DFT results

A (001) slab of Cr3Co (Cmcm, no. 63) (8.0 Å film) was studied in BEEF-vdW (remark: doubtful), where its electron work function equals 5.02 eV.
Within hybrid DFT (HSE06), a (101) slab of CuHfP2 (P4/nmm, no. 129) (9.9 Å film) is found to have an electron work function of 5.05 eV.
A (110) film of ScRu2Bi (about 9 Å thick) was studied in WC (remark: doubtful), where its electron work function equals 3.80 eV.
A (100) slab of HfIrGe (Pnma, no. 62) (9.7 Å film) was studied in r²SCAN+D3(BJ)+SOC, where its electron work function equals 3.18 eV.
Within DFT-PBEsol, a (001) slab of BaAuGe2 (Cmcm, no. 63) (8.9 Å film) is found to have an electron work function of 3.53 eV.
Within DFT (r2SCAN), a (100) slab of CaPd2Sn (Pna2_1, no. 33) (3.7 Å film) is found to have an electron work function of 3.29 eV.
Within DFT (LDA), a (101) slab of TaV2Fe3 (P4/mmm, no. 123) (10.7 Å film) is found to have an electron work function of 4.24 eV.
Within DFT (r2SCAN), a (100) slab of Ba2CuO3 (Immm, no. 71) (5.6 Å film) is found to have an electron work function of 2.88 eV.